Calculated properties

hydroxylated m-HfO₂(1̄11) with terminal and bridging OH coverages of 2.3 and 2.3 nm⁻², Hf atom (in HfI3; bonded to 3 I, and to 3 O of the surface) of reacted HfI4 (split into HfI3 (on Hf and O) and I (on Hf)), surface coverage 0.76 nm⁻²
functional: r²SCAN ΔSCF on r²SCAN+rVV10 geometries
remark: its lab check passed, but had no case like this; other products may be lower; less sure for a transition metal in a compound
Hf 4f7/2 CLS relative to the substrate component: 0.54 eV
Hf 4f7/2 BE shift from the substrate line (initial-state part only): 0.88 eV
final-state contribution to the Hf 4f7/2 core-level shift relative to the substrate peak: -0.34 eV